Simulation summary

Task: estimate the DFT-LDA result for NbP (P-6m2).
Answer: volume 15.5 Å³ per atom

Q: What does GGA-PBEsol give for ordered Cd0.5Zn0.5S (No. 6)?
A: The formation energy is -0.69 eV per atom.

Q: What does GGA-PBEsol give for ordered Hf0.5Zr0.5O2 (No. 7) (ε_biax = -0.8% in the (001) plane)?
A: The mean electron effective mass is 1.68 electron masses.

Q: What does GGA-PBEsol give for Al2Pt4FeMn (No. 166)?
A: The net magnetic moment is 0.92 μB per atom.

Q: What does PET-OMAD-S (machine-learned potential) give for GaCu2BS4 (No. 82) (remark: without LO-TO splitting)?
A: The highest zone-center phonon frequency is 610 cm⁻¹.

Q: What does SevenNet-0 (machine-learned potential) give for InZnNiSb (No. 156)?
A: The volume is 19.6 Å³ per atom.

Q: What does HSE06@PBE give for ordered Ge0.5Si0.5O2 (No. 20) (uniaxially strained by +2% along [001], zero transverse strain)?
A: The calculated band gap is 6.14 eV.

Task: estimate the GGA-PBE result for ordered Hf0.6Zr0.4N (No. 12) (ε_biax = +4.5% in the (001) plane).
Answer: longest distance from Hf to its first shell of neighbours 2.372 Å and strain normal to the (001) plane -2.592 %

Task: estimate the GGA-PBEsol result for AlGa2NAs2 (No. 156).
Answer: elastic Debye temperature 353.4 K

Task: estimate the PW91 result for B2 FeCo (No. 221).
Answer: net magnetic moment 2.24 μB per atom
Measurements on it find a saturation moment per atom of 2.35 μB (CsCl type (B2), atomically ordered).

Q: What does GGA-PBE give for TlMnNi2 (No. 225)?
A: The density of states within about 0.2 eV of the Fermi level is 0.703 states/eV per atom, the mean Fermi velocity is 4.549 10⁵ m/s, the spin polarisation near the Fermi level is -33.43 %, the shear modulus (Hill average) is 25.00 GPa, the Young's modulus (Hill average) is 70.35 GPa and the elastic constant C11 is 132.9 GPa.

Q: What does GGA-PBEsol give for Rh3Si2 (P-3m1) (-2% biaxial strain in the (0001) plane) (remark: without LO-TO splitting)?
A: The highest zone-center phonon frequency is 399 cm⁻¹.

Q: What does GFN1-xTB (tight binding) give for Mo3VS8 (Imm2) (+1.5% shear strain between [100] and [001])?
A: The density of states within about 0.4 eV of the Fermi level is 0.418 states/eV per atom.

Q: What does SevenNet-l3i5 (machine-learned potential) give for Ti2SrBaS6 (No. 187)?
A: The formation energy is -1.62 eV per atom.

Q: What does r²SCAN give for Nb5TaN6 (No. 187)?
A: The formation energy is -1.38 eV per atom.

Q: What does GGA-PBEsol give for VN (No. 194) (ε_biax = -2% in the (0001) plane)?
A: The calculated band gap is 0.00 eV.
As measured, unstrained VN (NaCl type, Fm-3m) has a band gap of 0 eV (a metal, no gap).